DFT results

With SevenNet-l3i5 (machine-learned potential), we obtain for GeO2Zn (P4/nmm) (remark: doubtful: it includes the strain energy of another functional's geometry) a formation energy of -1.01 eV/atom.